According to r2SCAN+rVV10 on rev-vdW-DF2 geometries, an ordered monolayer of the carboxylic acid C3H6O2 (R-COOH → RCOO* + H*, R = ethyl, H* on a surface anion) on bare Cu2O(111) (3.23 molecules per nm², 1 per cell) (remark: this kind of calculation missed its lab check; such changes were mostly too negative; a non-stoichiometric surface may be more stable; protons moved, so the layer isn't quite the equation's product; includes a rearrangement of the surface) has a Φ$_{coated}$ − Φ$_{uncoated}$ (step in E$_{vac}$ at zero band bending) of -1.55 eV.
According to rev-vdW-DF2, C$_2$H$_4$ adsorbed on the clean Si-Co-Si-terminated CoSi$_2$(111) surface (non-dissociative adsorption, θ = 0.91 nm⁻²) (remark: distant slab atoms move, so it may depend on the cell's size) has a shortest C_ads–Si_surf bond distance of 1.95 Å.
According to RPBE//rev-vdW-DF2, CHCHCHCC adsorbed on Ni/Si-terminated NiSi(111) (remark: the same calculation in rev-vdW-DF2 missed its lab check) has an E$_f$ (vs. CH$_4$(g), H$_2$(g)) of 7.57 eV.
At the r2SCAN with semicore states level, an In atom (bonded to 6 O at 2.12 to 2.38 Å) in amorphous oxide with a metal composition of In:Ga:Zn = 5:1:3 (pristine, quenched model 3) (remark: such values missed their lab check, which had only other elements; a learned potential made the glass) shows a ¹¹⁵In quadrupolar coupling constant C_Q of -182 MHz.
At the rev-vdW-DF2 level, the reaction SiH3N(C(CH3)(NCH3))(CH3)* → Me-amd* + SiH3* on Sc/Si-terminated ScSi(010) (axes c < a < b) (Me-amd: N,N'-dimethylacetamidinate) (remark: this method missed its lab check; it probably has a faster way to split) shows an activation barrier relative to the adsorbed reactant of 0.16 eV and an apparent activation energy relative to the gas-phase reactant of -2.20 eV.
At the r2SCAN + T-matrix and Boltzmann transport level, N-site P (P$_{N}$) in c-boron nitride (neutral, defect concentration 1 × 10²⁰ cm⁻³) (remark: this method missed its lab check) shows an average inverse phonon lifetime due to defects at 3 THz of 0.057 ns⁻¹, an average inverse phonon lifetime due to defects at 4 THz of 0.19 ns⁻¹, an average inverse phonon lifetime due to defects at 6 THz of 1.2 ns⁻¹, an average inverse phonon lifetime due to defects at 8 THz of 5.1 ns⁻¹, an average inverse phonon lifetime due to defects at 12 THz of 94 ns⁻¹ and an average inverse phonon lifetime due to defects at 16 THz of 120 ns⁻¹.
According to ωB97X-D3(BJ), the abstraction reaction MoO$_2$F$_2$ + CH$_3$ → MoO$_2$F + CH$_3$F in the gas phase has a d(Mo-F) for the reacting bond of reactant 1 of 1.84 Å, a Mayer bond order (MBO) of the reactive Mo–F bond in the first reactant of 0.82 and a net charge on the Mo atom in reactant 1 by Hirshfeld partitioning of 1.10 e.
According to DFT-HSE06, a Si vacancy paired with Si-site Ge (V$_{Si}$–Ge$_{Si}$) in beta-silicon nitride [P6$_3$/m] (most stable configuration of each charge state) (remark: the supercell may bias an open shell's anisotropy; it may have changed its form; not checked against measurements) has a (-1/-2) charge transition level above the VBM at -2% biaxial strain in the (001) plane of 1.595 eV.